Computed values

formula; symmetry; method; remark; bulk resistivity at room temperature [uOhm cm]
Pt2Mo-type MoNi2; -; r2SCAN; -; 16.2
N2NbTi; Pmma; PBEsol; -; 24.1
BaPd2SrZn2; P-3m1; r2SCAN; -; 15.5
Au2Sb; P63/mmc; r2SCAN; -; 17.3
Hf2N3W2; Imm2; r2SCAN; doubtful; 86.3
AlO6Sr2Zr; Fm-3m; PBEsol; -; 34.4
Ag2PdSc3; P4/mmm; r2SCAN; -; 21.1
AgGaPt2; P4/mmm; PBEsol; -; 3.8